Calculated properties

| Compound | Case | Theory | Remark | Thermodynamic charge-state transition energy (+4/+3) measured from the valence band top of amorphous InGaZnO₄ [eV] |
|---|---|---|---|---|
| oxygen vacancy with incorporated nitrogen near the interface of amorphous SiO₂ on amorphous InGaZnO₄, model 2 | 0.5 angstroms inside the SiO₂ (amorphous) from interface 2 | TASK | one site in one model; includes a wider rearrangement of the stack; an unsure charge correction; the same calculation in HSE06 missed its lab check | 0.20 |